Compound, Space group, Functional, Result
potassium hexafluorosilicate (K2SiF6), "P-3m1, No. 164", PBEsol, static dielectric constant κ 7.9
sodium indate (NaInO2), "R-3m, No. 166", "a calculation of effective masses (r2SCAN on HSE06's structure, without spin-orbit coupling)", average effective mass of holes with the r²SCAN functional 2.94 mₑ; electron density-of-states effective mass 0.30 mₑ; electron effective mass in the lightest direction 0.29 mₑ; largest principal value of the conduction-band effective mass tensor 0.36 mₑ; vertical energy gap from the conduction band edge to the next band up 3.98 eV; DOS effective mass md* for holes 11.23 mₑ
magnesium hexafluorostannate (MgSnF6), "Fm-3m, No. 225", "PBEsol, of the electrons alone", real part of the refractive index 1.403; birefringence 0.000
TaCu2AgS4, "P-42m, No. 111", DD-r2SCANH with spin-orbit coupling, calculated electronic band gap 3.13 eV
MgLi2SiS4, "Pmn21, No. 31", HSE06, calculated electronic band gap 4.49 eV
KSbSe2, "C2/c, No. 15", "r2SCAN+rVV10, averaged at 300 K", mean hole effective mass mh* 1.00 mₑ
TaCuK2Se4, "Fddd, No. 70", r2SCAN+rVV10, calculated minimum direct energy gap 2.28 eV
Li3LaSb2, P-3m1, "r2SCAN, harmonic", ratio of upper to lower edge energy of the lowest-energy phonon gap with the r2SCAN meta-GGA (taken as 1 if gapless) 1.17; maximum phonon frequency (r2SCAN) 382 1/cm; r2SCAN wavenumber of the lowest Γ-point optical phonon (negative when imaginary) 86 1/cm